DFT results

gas-phase silylation reaction TiF4 + Si2Cl6 → Ti(SiCl3)F3 + SiCl3F by PW6B95-D3(BJ)//ωB97X-D3(BJ) (remark: not checked against measurements) → ΔH of reaction at 298 K 48.3 kJ/mol
low-density a-InGaZnO4 (ρ = 5.53 g/cm³), O atom (neighbours Ga at 1.82 Å (which has 4 O), In at 2.04 Å (5 O), In at 2.26 Å (4 O); 3.21 Å from the defect) at an O vacancy (charge 0; the missing O was bonded to 2 In and 1 Ga; nearest metals In at 1.9 Å, In at 2.0 Å, Ga at 2.9 Å, Zn at 3.9 Å and Zn at 4.0 Å) by LAK on r2SCAN geometries (remark: such values missed their lab check; a learned potential made the glass) → nuclear quadrupole coupling constant C_Q of ¹⁷O 3.81 MHz, η_Q 0.25
the gas-phase reaction NbOF3 → NbOF2 + F by a collision-limit estimate on ωB97M(2)//PBE0-D3(BJ) (remark: not checked against measurements) → maximum possible log10 k∞ at 200 °C, k∞ in s⁻¹ -48.3, maximum possible log10 k∞ at 300 °C, k∞ in s⁻¹ -36.8, maximum possible log10 k∞ at 400 °C, k∞ in s⁻¹ -28.7
the gas-phase reaction SnH(NMe2)3 → Sn(NMe2)3 + H by ωB97M-V//PBE0-D3(BJ) → reaction enthalpy for bond cleavage at 298 K 288.3 kJ/mol, ΔG_rxn at 298 K and 1 bar 255 kJ/mol, ΔG_rxn at 500 K and 1 bar 231 kJ/mol, ΔG_rxn at 700 K and 1 bar 207 kJ/mol
EtSH adsorbed on dried amorphous SiO2, with strained, exposed Si and 1.4 free OH per nm², coverage 0.69 per nm², intact by ωB97M-V//r2SCAN+rVV10 (remark: the same calculation in r2SCAN+rVV10 missed its lab check; one small patch, and a learned potential made the glass; the surface is metastable, as it has a lower form; at best metastable, as a reacted form is lower in r2SCAN+rVV10) → binding energy to the surface (negative if bound) -0.96 eV
the aqueous half-reaction [Ce(SO4)2(H2O)5] + H2O + e⁻ ⇌ [Ce(SO4)2(H2O)6]⁻, ligand, in any protonation state: sulfate by ωB97M-V/SMD//B3LYP-D4 with no outer waters and a literature proton hydration energy (remark: this method missed its lab check; the method's mean absolute error on like measurements is 0.49 V) → standard redox potential (vs. SHE) 1.84 V
vacuum-separated HfO2 (010) slab containing 3 cation planes and constructed from the non-centrosymmetric orthorhombic structure (space group Pca2_1), polar axis along c, clean surfaces by one-shot HSE06 on r2SCAN+rVV10 orbitals and geometries (remark: not checked against measurements) → total energy of the corresponding bulk phase relative to the bulk m-phase (P21/c) 71.9 meV per cation
short-circuited MoN(0001)/Hf0.5Zr0.5O2(111)/MoN(0001) capacitor with a polar Pca2_1 film and Mo-terminated electrodes, 6 cation planes thick, ordered alloy, NiAs-type MoN strained to fit the film, abrupt single-domain model, polarization counted from cubic fluorite, at the interface that the polarization points away from by r2SCAN+rVV10 (remark: not checked against measurements; the electrode is strained by up to 5.4%) → N_contacts/A for O(film)–Mo(electrode) 15.5 per nm², shortest distance from a film oxygen atom to an electrode molybdenum atom 2.02 Å, mean separation of film O and electrode Mo atoms in contact across the interface 2.22 Å, N_contacts/A for Zr(film)–Mo(electrode) 15.5 per nm², shortest distance from a film zirconium atom to an electrode molybdenum atom 2.95 Å, mean separation of film Zr and electrode Mo atoms in contact across the interface 3.33 Å
the aqueous cleavage of the Si-H bond of Si(SiH3)(PH2)(OH)-H (a cluster model of silicon with phosphorus) by OH⁻, 3 further explicit waters, etchant at 1 mol/L, associative path by DLPNO-CCSD(T)/CBS//B3LYP-D4 plus ωB97M-V/SMD solvation (remark: this method missed its lab check; the change with temperature is unreliable) → log10 of the pseudo-first-order Eyring rate constant per bond in s⁻¹ at 80 °C and 1 mol/L etchant 3.0
MoSi2 (moly disilicide) [I4/mmm], free-standing (110) slab, 0.68 nm thick,, slab of 3 atomic layers, ordered N adlayer (5.6 atoms/nm²) on the top surface by r2SCAN → relaxed interlayer distance between layers 1 and 2 from the top 2.217 Å, relaxed interlayer distance between layers 2 and 3 from the top 2.232 Å
gas-phase dissociative electron attachment e⁻ + GeMe(NH2)3 → GeMe(NH2)2⁻ + NH2 by B2GP-PLYP-D3(BJ)//ωB97X-D3(BJ) (remark: not checked against measurements) → thermochemical reaction threshold ΔE(0 K) 2.41 eV
reaction CoBr(CO)3(g) + e⁻ → CoBr(CO)2(g) + CO⁺(g) + 2e⁻ by r2SCAN-D4//ωB97X-D3(BJ) (remark: not checked against measurements; a ground state's spin is unsure) → thermochemical reaction threshold ΔE(0 K) 15.08 eV
HN(CH3)2* → N(CH3)2* + H* on the Al-terminated RuAl(100) surface by RPBE//rev-vdW-DF2 → E_a from the adsorbed reactant 1.08 eV, transition-state energy referenced to the vapour-phase reactant 0.61 eV
gaseous RuMeCl3⁻, anion of: trichloro(methyl)ruthenium by ωB97M-V//ωB97X-D3(BJ) (remark: a ground state's spin is unsure) → ground-state 2S + 1 value 2
gas-phase dissociative ionization e⁻ + AlMe2(iBu) → AlMe(iBu) + CH3⁺ + 2 e⁻ by B2GP-PLYP-D3(BJ)//ωB97X-D3(BJ) (remark: not checked against measurements) → thermochemical reaction threshold ΔE(0 K) 13.22 eV
the gas-phase dissociative ionization e⁻ + Ni(CO)3(thf) → Ni(CO)2(thf)⁺ + CO + 2 e⁻, thf: tetrahydrofuran by B2GP-PLYP-D3(BJ)//ωB97X-D3(BJ) (remark: not checked against measurements; the double hybrid and the other functionals disagree) → thermochemical reaction threshold ΔE(0 K) 9.44 eV